At the an optimally tuned hybrid (PBE-based, with a spin-orbit correction) level, Ca₃Ta₂O₈ (calcium tantalum oxide) in P1 shows an excess of the minimum direct energy gap over Eg as predicted by the optimally tuned hybrid of 0.02 eV.
At the an optimally tuned hybrid (PBE-based, with a spin-orbit correction) level, NaCaSb (sodium calcium antimonide) in F-43m shows an excess of the minimum direct energy gap over Eg as predicted by the optimally tuned hybrid of 0.29 eV.